Computed values

| Formula | Symmetry | Case | Theory | Result | measured |
|---|---|---|---|---|---|
| ZrTiIr | Imma | - | DFT-r2SCAN | ΔHf -0.84 eV atom⁻¹ | - |
| ThOSe | P4/nmm | - | r2SCAN+rVV10 | crystal density 9.52 g/cm3; energy relative to competing phases -109 meV per atom; energy of cohesion 7.24 eV atom⁻¹ | density = 9.61 g/cm³ (PbFCl type, directly measured density) |
| Li2Ni7Ga3 | Fmmm | - | DFT-r2SCAN | shear modulus 65 GPa; modulus of elasticity in tension 170 GPa | - |
| Os | P63/mmc | (10-11) surface | DFT-r2SCAN | work function φ 5.29 eV | Os (hcp, P63/mmc): work function = 5.93 eV |